Computed values

r²SCAN predicts that Al segregated at the Σ5 (210)[001] symmetric tilt grain boundary in bcc Mo (solute replacing Mo at 3.7 Å from the GB plane, coverage of 1 atom per 0.89 nm²) (remark: this method missed its lab check) has a segregation energy ΔE_seg from a bulk Mo substitutional site (negative if bound) of -0.15 eV.